With r2SCAN meta-GGA, we obtain for As at the Σ3 (111)[1-10] symmetric tilt grain boundary in fcc Cu (substituting for Cu 2.1 Å from the boundary plane, one solute atom per 0.66 nm²) (remark: this method missed its lab check) an impurity segregation energy with respect to the substitutional position in bulk Cu (negative = attractive) of 0.00 eV.